Calculated properties

At the r2SCAN level, Ca2ZnP2 (Cmc21) shows a bulk modulus of 59 GPa. At the r2SCAN level, m-lithium zirconium oxide shows a density of 4.20 g/cm³, an energy above competing phases of -19 meV/atom and a cohesive energy of 5.84 eV/atom. In the lab, it shows a density of 4.15 g/cm³. At the PBEsol level, ScAl2Ge2 (P-3m1) shows a bulk modulus of 80 GPa. According to r2SCAN, Y5Si4 (P41212) has a formation energy of -0.84 eV/atom.